DFT results

formula & space group & method & surface energy [J/m²] \\
\hline
GaSiAs(201) & P2$_1$2$_1$2$_1$ & r²SCAN & 0.72 \\